Simulation summary

compound & space group & case & functional & total spin magnetic moment of the cell [μB] & maximum local spin moment [μB] \\
\hline
H$_4$CdCN$_2$OCl$_2$ & P$\bar{1}$, No. 2 & phosphorus atom occupying an oxygen lattice site (P$_{O}$), 1 of 4 replaced & TASK & 1.004 & 0.407 \\